Calculated properties

According to r2SCAN with HSE06 band edges, the AlAs(001)/PtAl2 interface (remark: this method failed its lab check) has an electron injection barrier of 0.72 eV and a hole injection barrier of 1.28 eV.